* layered hexagonal (held flat) AlN with In on 8.33% of the cation sites, clamped to the wurtzite phase's (0001) plane at -1% biaxial strain, one quasi-random Al44In4N48 cell: DFT (r2SCAN) (remark: not checked against measurements) lattice constant a 3.111 Å, unit-cell edge c 4.616 Å
* wurtzite GaN doped with 8.33% Gd on the cation sites, (0001) thin film under -2% biaxial strain, one quasirandom Ga₄₄Gd₄N₄₈ supercell: DFT-LDA (remark: not checked against measurements) lattice constant a 3.145 Å, unit-cell edge c 5.251 Å
* polar orthorhombic (Pca21) HfO2 with Si on 3.12% of the cation sites and uncompensated vacancies on 3.12% of the O sites, stress-free, one quasi-random Hf31SiO62 cell: DFT (r2SCAN) (remark: not checked against measurements) lattice constant a 5.245 Å, unit-cell edge b 5.009 Å, unit-cell edge c 5.021 Å
* Ca/Ge co-doped rocksalt AlN with 8.33% Ca and 8.33% Ge on the cation sites, fully relaxed Al₄₀Ca₄Ge₄N₄₈ supercell, one special quasi-random structure: r²SCAN+rVV10 (remark: not checked against measurements) lattice constant a 4.124 Å